First-principles data

At the r2SCAN+rVV10 with HSE06 band edges level, Pnma Ni2Si(001) on R-3m YOF(01-12), fit 3 (remark: this method failed a lab check: a barrier's change between two metals on one substrate) shows an Ec − EF at the interface of 2.29 eV and an EF − Ev at the interface of 4.37 eV.
At the r2SCAN+rVV10 with HSE06 band edges level, zirconium silicon selenide/1L molybdenum disulfide (remark: this method failed a lab check: a barrier's change between two contacts, against spectra) shows an Ec − EF at the interface of 0.804 eV and an EF − Ev at the interface of 1.27 eV.
At the r2SCAN+rVV10 level, I41/amd CaCrO4(100) on I-42d CuAlTe2(103) shows a work of separation per unit area of 0.428 J/m2, a smallest cross-interface atomic separation of 1.77 angstrom and an interface dipole barrier of 0.196 eV.
According to r2SCAN+rVV10, monolayer GeSe on Ag(111) has a work of adhesion W_adh for rigid separation of 0.903 J/m2, a height of the monolayer above the substrate surface of 2.72 angstrom, a contact work function of 4.47 eV and a vacuum-level shift ΔE_vac upon sheet adsorption of -0.139 eV.
At the r2SCAN+rVV10 with HSE06 band edges level, the bismuth trifluoride (100)/cubic germanium telluride (111) heterointerface shows a valence band offset ΔEv (positive if lower in GeTe) of -4.53 eV.
According to r2SCAN+rVV10, V3Sn(100) on a neodymium monosulfide (100) substrate, fit 2 has a work of separation per unit area of 1.78 J/m2, a smallest cross-interface atomic separation of 2.32 angstrom and a V_CPD of 1.37 eV.
According to r2SCAN+rVV10 with HSE06 band edges, the thallium chloride (110)/hexagonal molybdenum ditelluride (0001) heterointerface has a valence band offset ΔEv (positive if lower in MoTe2) of -0.764 eV and a conduction band offset ΔEc (positive if lower in MoTe2) of 0.293 eV.
At the r2SCAN+rVV10 level, Pt2Si3(0001) on a SrZrN2(10-14) substrate shows a smallest cross-interface atomic separation of 1.75 angstrom and an interface dipole barrier of 2.57 eV.
According to r2SCAN+rVV10, the K2NiF4-structured strontium orthotitanate (001)/molybdenum(110) interface (remark: this method failed a lab check: a work of adhesion's change between two substrates) has an interface separation energy of 1.25 J/m2, a Wad (capped at 2γ_metal) of 1.25 J/m2 and a Young's contact angle of 129 deg.
According to r2SCAN+rVV10, molybdenum monocarbide (10-11) on a rhombohedral molybdenum disulfide (0001) substrate (remark: this method failed a lab check: work of separation) has a work of separation per unit area of 1.38 J/m2.
According to r2SCAN+rVV10, AlInP2(100) [zincblende (110)] on a rhombohedral barium titanate (11-20) substrate has a work of separation per unit area of 1.67 J/m2, a smallest cross-interface atomic separation of 1.82 angstrom and an interface dipole barrier of 2.36 eV.
According to DFT-r2SCAN, monoclinic BaMg3Ge2 [C2/m, monoclinic] has a volume per atom of 24.9 Å³ per atom.